DFT results

r2SCAN+rVV10 predicts that a neutral Al vacancy in Sc2Mn3Al [R-3m] (vs. pure elements, 24 atoms/cell) has a defect formation energy of 3.1 eV.